Crystal & System & Method & Remark & Result \\
\hline
H interstitial near where pseudomorphic In$_{0.5}$Ga$_{0.5}$P meets the (001) face of GaAs & in the GaAs, 7.1 Å from interface 1, relaxed at charge +1 with bonds to 1 As + 1 Ga and at charge -1 with bonds to 1 Ga & HISS & one site in one model; the same calculation in HSE06 missed its lab check & Fermi level position above the GaAs VBM where the stable charge state changes between +1 and -1 1.03 eV \\
interstitial hydrogen near the interface of a HfO$_2$ layer on Ga-terminated GaAs(001) & 0.1 Å into the GaAs from interface 2, the lower cation-terminated (001) face of GaAs against HfO2, bonded to 1 O at charge +1, bonded to 1 Ga + 1 Hf at charge -1 & TASK & one site in one model; a metastable level in HSE06; the H stays a proton, with its electrons on the stack's own atoms; the same calculation in HSE06 missed its lab check & Fermi level position above the GaAs VBM where the stable charge state changes between +1 and 0 1.13 eV; Fermi level position above the GaAs VBM where the stable charge state changes between 0 and -1 0.66 eV \\